DFT results

In5AlP4As2 (Cm, #8) was studied in HSE06@PBE, where its calculated Eg^dir equals 1.212 eV.
Within r2SCAN+D3(BJ), SnPtSe4 (P-3m1, #164) is found to have a calculated Eg^dir of 1.206 eV.